Calculations on CH$_{4}$* → CH$_{3}$* + H* on Hf/N-terminated HfN(100) with RPBE//rev-vdW-DF2 (remark: the program warned about an electronic state; the reactant is unbound in this method, so this means little) yield a reaction barrier measured from the adsorbed reactant of 1.42 eV.

Calculations on Ru on Ge's site in diamond-cubic Ge in Fd-3m (in its lowest form at each charge) with HSE06 hybrid DFT yield a formation energy relative to the unstrained crystal at -1.5% hydrostatic volume strain, charge -1, Fermi energy at the valence band edge of -22 meV and an E$_{f}$(ε) − E$_{f}$(0) for charge state q = -1 with E$_{F}$ at the VBM, biaxial strain ε = -2% in the (001) plane, most favorable orientation of -237 meV.

Calculations on an O atom (bonded to 1 In and 2 Ga at 1.86 to 2.20 Å) in amorphous phase of InGaZnO$_{4}$ (3 K/ps quench) (quenched sample no. 7, free of defects) with r2SCAN with semicore states (remark: such values missed their lab check; a learned potential made the glass) yield an oxygen-17 quadrupolar coupling C_Q of 5.75 MHz.

With rev-vdW-DF2 on r2SCAN+rVV10 geometries, we obtain for a single Ni adatom on freestanding 1H-MoS$_{2}$ monolayer with a vertical O_S + O_S substitutional pair (remark: the same calculation in r2SCAN+rVV10 missed its lab check; a site away from the opening is lower) an E$_{bind}$ at the most favourable binding site, free-atom reference, positive when bound of 2.96 eV and an energy of the lowest-energy site referenced to the adatom on the pristine sheet of 0.46 eV.

Calculations on the 17 non-hydroxyl O atoms (those within 4 Å of the defect) at an O vacancy holding two H (charge +2; as one H on metal and a hydroxyl; the missing O was bonded to 1 In and 3 Zn; nearest metals In at 2.0 Å, Zn at 2.1 Å, Zn at 2.3 Å, Zn at 2.8 Å and Zn at 3.1 Å) in non-crystalline In–Ga–Zn oxide with [In]:[Ga]:[Zn] = 3:1:1 with r2SCAN meta-GGA (remark: not checked against measurements; a learned potential made the glass; without the cell's charged background, about 0.2 eV higher per unit of positive charge) yield an average initial-state O 1s core-level binding energy shift relative to the same atoms in the defect-free structure of 0.19 eV.

Calculations on I at the As position in zinc-blende GaAs in F$\bar{4}$3m, #216 (+2 charge state, 1 × 10²⁰ defects per cm³, at 300 K within the relaxation time approximation, excluding scattering by free carriers) with r2SCAN + T-matrix and Boltzmann transport (remark: this method missed its lab check on dopants that give free carriers; the defect's scattering is probably a little low) yield a cut-off frequency below which phonon modes account for 50% of the lattice heat conduction of 1.3 THz and a phonon MFP Λ at κ$_{cum}$/κ$_{L}$ = 50% of 220 nm.

With r2SCAN meta-GGA, we obtain for cleavage through a sheet of interstitial H in the (111) plane of Ir in Fm-3m (3.91 H per nm² or 1 per 4 primitive cells of the plane, neutral cell, cut between atomic planes 2.22 Å apart) a tensile stress across the cleavage plane when rigidly opened by 0.25 Å of 32.5 GPa, a tensile stress across the cleavage plane when rigidly opened by 0.41 Å of 36.3 GPa, a tensile stress across the cleavage plane when rigidly opened by 0.45 Å of 36.2 GPa, a tensile stress across the cleavage plane when rigidly opened by 0.65 Å of 32.3 GPa, a tensile stress across the cleavage plane when rigidly opened by 0.9 Å of 24.4 GPa and a tensile stress across the cleavage plane when rigidly opened by 1.4 Å of 11.6 GPa.

With r2SCAN+rVV10, we obtain for the reaction Cl(g) → Cl(surface) on Cl-covered Pt(110) at a coverage of 4.6 Cl atoms/nm², starting from the clean surface (0.87 nm² supercell) (remark: this method missed its lab check; its electronic state is in doubt; r2SCAN+rVV10's magnetism here may be an artefact) a mean energy change of the reaction on going from zero to this coverage of -3.49 eV.

Calculations on bis(tert-butylimido)bis(dimethylamido)molybdenum adsorbed on a full inhibitor layer of ethanol (bound by EtOH → C2H5O* + ½ H2; 6.7 per nm²) on clean (100)-oriented TiN surface (surface cell area 1.78 nm²) with transition-state theory on optB88-vdW//r2SCAN+rVV10 (remark: not checked against measurements; with estimated vibrations) yield a log10 of the first-order rate constant for molecular desorption in s⁻¹ at 150 °C of 10.7 and a log10 of the first-order rate constant for molecular desorption in s⁻¹ at 250 °C of 12.4.

Calculations on N$_{2}$ on hydroxylated m-HfO$_{2}$ ($\bar{1}$11) with 2.3 on-top OH, 2.3 bridging OH and 2.3 co-adsorbed H$_{2}$O molecules per nm² (undissociated, 0.76 molecules/nm²) with r2SCAN+rVV10 (remark: not checked against measurements) yield an adsorption energy (negative if bound) of -0.30 eV.

With r2SCAN+rVV10, we obtain for SiMe4 adsorbed on hydroxylated rutile SnO2(110), with 4.7 terminal OH and 4.7 bridging OH per nm² (coverage 0.78 per nm², intact) a Bader net charge on the adsorbed molecule or its fragments of 0.02 e and a ΔE$_{vac}$ on adsorption of -0.07 eV.

With harmonic transition-state theory on optB88-vdW//rev-vdW-DF2, we obtain for the surface reaction WCl$_{6}$* + SiCl$_{3}$* ⟶ WCl$_{5}$* + SiCl$_{4}$* on the Si-terminated tetragonal WSi$_{2}$(112) slab (remark: the same calculation in rev-vdW-DF2 missed its lab check on barriers; a lower path, on which other bonds change too, may exist; a much lower path may exist; DFT didn't follow the whole path; further bonds break past the saddle) a lg(k$_{f}$/s⁻¹) at 200 °C, site-normalised, unit coverages of -12.3, a lg(k$_{f}$/s⁻¹) at 300 °C, site-normalised, unit coverages of -8.1, a lg(k$_{f}$/s⁻¹) at 400 °C, site-normalised, unit coverages of -5.1 and a common logarithm of the rate constant of the back reaction in s⁻¹ per site, at 300 °C and unit coverages of -7.0.

With harmonic transition-state theory on RPBE//rev-vdW-DF2, we obtain for SiCl$_{3}$OCH$_{3}$* → CH$_{3}$O* + SiCl$_{3}$* on Si-terminated TaSi$_{2}$(10$\bar{1}$2) (remark: DFT didn't follow the whole path; the reactant is unbound in this method, so this means little) a log10 of the forward rate constant in s⁻¹ at 200 °C of 2.2, a log10 of the forward rate constant in s⁻¹ at 300 °C of 3.7 and a log10 of the forward rate constant in s⁻¹ at 400 °C of 4.8.

Calculations on the gas-phase reaction ZnCl(OSiH3) → Zn(OSiH3) + Cl with a collision-limit estimate on ωB97M-V//PBE0-D3(BJ) (remark: not checked against measurements) yield a log10(k∞,max/s⁻¹) at 200 °C of -31.3, a log10(k∞,max/s⁻¹) at 300 °C of -22.9 and a log10(k∞,max/s⁻¹) at 400 °C of -17.0.

Calculations on a MoSSe monolayer stacked on a WSe$_{2}$ monolayer in the AbA BaB configuration with its S-Mo-Se planes running upward (stacking listed bottom to top, anions in uppercase, layers strained to a common in-plane lattice constant) with HSE06-D3(BJ) on r2SCAN+rVV10 geometries (remark: not checked against measurements) yield a potential step (top vacuum minus bottom vacuum) of 693.2 mV.

With r2SCAN+rVV10, we obtain for an Cu(100) substrate with a pseudomorphic Ru coating (remark: this method missed its lab check on wetting) a per-atom energy of deposited monolayer 1 relative to the unstrained bulk metal (negative if the film wets the substrate) of 0.99 eV, a layer-resolved formation energy per atom, ML 2, relative to unstrained bulk metal of 0.48 eV, a layer-resolved formation energy per atom, ML 3, relative to unstrained bulk metal of 0.34 eV, a change in surface energy on adding the first monolayer, relative to the bulk metal of 2.51 J m-2, a per-atom atomization energy of the first adsorbed monolayer, to free atoms and the bare substrate of 5.68 eV and an E$_{buried}$ − E$_{overlayer}$ per film atom, for the first monolayer under the top substrate layer of -0.20 eV.